Simulation summary

GaAs, Ti at an interstitial site, charge +1, spin 3/2, about Td symmetry, nucleus: As with 4 Ga at 2.39 to 2.46 Å, 5.02 Å from the atom with the most spin, mean of 4 alike by r2SCAN on HSE06 geometries (remark: the isotropic part lacks core polarization; in a test radical the isotropic part was over 25% off the all-electron value) → isotropic hyperfine coupling to arsenic-75 9.70 MHz, axial component T of the As-75 hyperfine tensor (A∥ = a_iso + 2T) -0.72 MHz